Calculated properties

crystal & space group & system & theory & result \\
\hline
Gd₅Mg₂As₆ & Pbam, no. 55 & - & PBE+U & atomic volume 24.5 Å^3/atom \\
VTaTiSi₆ & P2, no. 3 & biaxial ε_∥ = -1%, (001) plane & r²SCAN & density of states N(E) averaged over approximately E_F ± 0.2 eV 0.266 states/eV per atom; E(ε) − E(0) 4.101 meV atom⁻¹; average in-plane stress (σ_xx + σ_yy)/2 (tensile > 0) -4.808 GPa \\